First-principles data

Formula; Space group; System; Method; Remark; Result
(100)-oriented BaPtNiAl₅ surface; Imm2; t_film = 8.2 Å; PBEsol; -; E_surf 1.35 J/m^2
ScBi₃O₆; P2₁/c; -; HSE06; -; "calculated max. energy gap near E_F 3.367 eV; calculated highest occupied to lowest unoccupied eigenvalue gap 3.367 eV"
Y₆TaNbO₁₄; C2; -; WC; doubtful: it includes the strain energy of another functional's geometry; formation enthalpy -3.48 eV atom⁻¹
Ba₃Sc₂Bi₄; C2/m; -; PET-MAD-S 1.6 (machine-learned potential); -; formation enthalpy -1.02 eV atom⁻¹
Mg₂Ga₂S₅; P3̄m1; neutral vacancy on the Ga sublattice (V(Ga)), 36-atom supercell, referenced to the pure elements; r²SCAN+D3(BJ); -; E_form 5.33 eV
NaGeP; R3m; neutral vacancy on the P sublattice (V(P)), 48-atom supercell, referenced to the pure elements; PBEsol; -; E_form 2.15 eV
γ-VH₂; -; substitutional Mo impurity at the vanadium site (Mo(V)), sublattice concentration 1/16; PET-OMat-S (machine-learned potential); -; substitution energy 0.88 eV
HfIr₂Ga; Fmmm; -; HSE06; -; elastic Debye temperature θ_D 341.5 K
Nb2C; P-3m1; (10-10) surface, 10.8 Å film; PBEsol; -; work function 3.35 eV
TaPtSe₂Te₂; P3̄m1; substitutional P impurity at the Se site (P(Se)), sublattice concentration 1/8; LDA; -; mean density of states in a window of roughly ±0.4 eV centred on E_F 0.412 states/eV per atom
InGa2BP4; R3m; Sn substituting for Ga (site 2 of 2), 1 in 8; r2SCAN; -; "unit-cell parameter a 3.810 angstrom; c-axis length 37.57 angstrom; avg. dopant–NN distance (4 neighbors) 2.476 angstrom; per-atom volume change ΔV/V_0 1.602 %"
Li2BeGeSe4; I-4; -; MACE-MPA-0+D3(BJ) (machine-learned potential); -; volume 20.9 A^3/atom